Calculations on AsGaInP (space group No. 160) (-1.5% uniaxial strain along [11-20]) with PBE yield an energy relative to the unstrained cell of 1.690 meV/atom and a uniaxial stress, positive in tension of -1.414 GPa. With EAM (force field), we obtain for Cu5Ni2 (space group No. 12) (-3% biaxial strain in the (001) plane, other dimensions held) an energy relative to the unstrained cell of 24.18 meV/atom and a mean in-plane stress, positive in tension of -11.92 GPa. Calculations on Bi2ITe (space group No. 166) (-3.6% biaxial strain in the (0001) plane) with PBE+D3(BJ) yield an energy relative to the unstrained cell of 15.01 meV/atom and a mean in-plane stress, positive in tension of -1.909 GPa. Calculations on GaInP2 (space group No. 156) (-0.8% biaxial strain in the (0001) plane) with GFN1-xTB (tight binding) yield an energy relative to the unstrained cell of 1.407 meV/atom and a mean in-plane stress, positive in tension of -1.174 GPa.